DFT results

Formula & Symmetry & Case & Theory & Result \\
\hline
BeGeAs2 & I-42d & - & G0W0 with spin-orbit coupling & theoretical band gap 1.4 eV \\
TiIrSi & #62 & - & DFT-r2SCAN & shear modulus 112 GPa; Young's modulus 288 GPa \\
TaNb2Au & #65 & - & G0W0 from r2SCAN & lifetime of electrons at 2 eV by G0W0 7.8 fs; inelastic mean free path of electrons at 2 eV by G0W0 4.8 nm; inelastic mean free path of electrons at 5 eV by G0W0 0.8 nm; lifetime of holes at 2 eV by G0W0 4.0 fs; inelastic mean free path of holes at 2 eV by G0W0 1.5 nm \\
Y4AuGa12 & Im-3m & - & DFT-r2SCAN & shear modulus 51 GPa; Young's modulus 127 GPa \\
LiSc3Rh4 & #166 & (10-11) surface & DFT-r2SCAN & work function 3.5 eV \\
MgIr2Be2 & P4/mbm & - & Ziman's formula (on r2SCAN's electron-phonon coupling, with PBEsol's spin-orbit correction) & rise of the phonon-limited resistivity with temperature at 300 K in r2SCAN, with any correction for spin-orbit coupling 0.361 % per K \\
Sr2CeO4 & #55 & - & BSE on r2SCAN & linear dichroism of the O K edge 1.99 Mb; depth of the O K edge's first peak under the conduction band by the Bethe-Salpeter equation 1.3 eV \\
Li8SrAl4 & #139 & (211) surface & DFT-r2SCAN & surface energy 0.7 J/m² \\